Simulation summary

| compound | system | functional | remark | result |
|---|---|---|---|---|
| unsupported (001) nanosheet comprising 6 cationic layers of m-ZrO<sub>2</sub> (P21/c) | H<sub>2</sub>O coverage of 2 per 27 Å² on each side | r2SCAN+rVV10 | not checked against measurements | cation Bader charge averaged over cation layer 1 on both sides (layer 1 = outermost) 2.67 e; cation Bader charge averaged over cation layer 2 on both sides (layer 1 = outermost) 2.67 e; cation Bader charge averaged over cation layer 3 on both sides (layer 1 = outermost) 2.67 e |
| a free-standing (110) film of 8 cation layers cut from polar orthorhombic (Pca21) Hf0.5Zr0.5O2 | polar axis c, Hf and Zr in alternate planes, with 1 H2O taken up on each face per 37 Å² cell | r2SCAN+rVV10 | not checked against measurements | cation Bader charge averaged over cation layer 1 on both sides (layer 1 = outermost) 2.65 e; cation Bader charge averaged over cation layer 2 on both sides (layer 1 = outermost) 2.67 e; cation Bader charge averaged over cation layer 3 on both sides (layer 1 = outermost) 2.67 e; cation Bader charge averaged over cation layer 4 on both sides (layer 1 = outermost) 2.67 e |
| polar o-phase (Pca21) HfO<sub>2</sub> (011) film with 8 layers of metal ions and vacuum on both sides | polar axis ∥ c, surface O-to-Cl exchange (2 Cl per O) at a coverage of 1 exchanged O per 37 Å² on each face | r2SCAN+rVV10 | not checked against measurements; it may have no barrier to the lower form; only metastable | mean QTAIM charge of the cations in cation plane 1 from the surface at the positive end of the polarization 2.57 e; mean QTAIM charge of the cations in cation plane 2 from the surface at the positive end of the polarization 2.64 e; mean QTAIM charge of the cations in cation plane 3 from the surface at the positive end of the polarization 2.66 e; mean QTAIM charge of the cations in cation plane 4 from the surface at the positive end of the polarization 2.66 e; mean QTAIM charge of the cations in cation plane 5 from the surface at the positive end of the polarization 2.66 e; mean QTAIM charge of the cations in cation plane 6 from the surface at the positive end of the polarization 2.66 e |